Task: estimate the r2SCAN meta-GGA result for Hf2Se (dihafnium selenide) (P6_3/mmc).
Answer: mean atomic volume 21 A^3/atom

Task: estimate the HSE06 hybrid DFT result for LiGeSbTe3 (P3m1).
Answer: computed minimum direct band gap 1.25 eV